DFT results

When Rb substituting for Ba in BaAgCrTe3 in P21/m (1 in 4) is calculated with DFT (PBEsol) (remark: doubtful: the moment doesn't fit the electron count, so bands are partly filled on this k-mesh), the cell spin magnetic moment is 11.59 Bohr magnetons and the maximum spin magnetic moment on a single atom is 3.077 Bohr magnetons.

We ran DFT (PBEsol) on CsAuO in I4/mmm and found that its ΔE_f is -0.85 eV per atom.

When a sheet of MnTeMoO6 is calculated with HISS, the electron affinity χ is 4.38 eV.

When the (010) surface of SrCa2Te3 in Immm (9.6 Å film) is calculated with optB88-vdW, the electron affinity χ is 2.89 eV.

We ran optB88-vdW on a neutral Nb monovacancy (V_Nb) (site 1 of 2) in Ti₄TaNb₃C₈ in C2/m (periodic cell with 48 atoms) and found that its density of states N(E) averaged over approximately E_F ± 0.4 eV is 0.256 states/eV per atom.

We ran WC on the La₃Ag₂Zn (110) surface in P4/mmm (d_slab = 10.6 Å) and found that its electron work function is 2.19 eV.

When ScHfZn2 in Fm-3m is calculated with DFT (r2SCAN), the calculated E_g is 0.00 eV.

We ran DD-r2SCANH on a neutral B interstitial in TiRuO3 in R-3 (40-atom cell) and found that its calculated largest spacing between adjacent energy levels near the Fermi level is 0.860 eV, its calculated energy of the lowest unoccupied state relative to the highest occupied state is 0.860 eV, its cell spin magnetic moment is 1 Bohr magnetons and its maximum spin magnetic moment on a single atom is 0.531 Bohr magnetons.

When Zn substituting for Cd (site 1 of 6) in MgCd6Te7 in R3m (1 in 18) is calculated with DFT (r2SCAN), the cell length a is 4.614 Å, the unit cell dimension c is 79.04 Å, the avg. dopant–NN distance (4 neighbors) is 2.681 Å and the volumetric strain based on volume per atom is -0.962 %.

We ran BEEF-vdW on a neutral Al monovacancy (V_Al) (next to 6 Al, 2 Mo, 2 Nb and 2 Ti) in TiNbMoAl₅ in P4/mmm (periodic cell with 32 atoms) and found that its density of states N(E) averaged over approximately E_F ± 0.4 eV is 0.586 states/eV per atom.

We ran PET-OMAD-S+D3(BJ) (machine-learned potential) on AgLiCdSiSe₃S in P1 and found that its Hill shear modulus is 15.10 GPa, its Hill Young's modulus E_H is 41.26 GPa, its highest Γ-point phonon frequency of the simulation cell is 490.3 cm⁻¹, its excess enthalpy over a mechanical mixture of I4̄ AgLiCdSiS₄ and I4̄ AgLiCdSiSe₄ is 0.789 meV per atom, its Poisson's ratio (Hill) is 0.366 and its longitudinal acoustic velocity (polycrystalline average) is 3.827 km/s.

When Ti₂Mo₆CN₃ in C2 is calculated with r2SCAN-L, the density of states N(E) averaged over approximately E_F ± 0.4 eV is 0.479 states/eV per atom.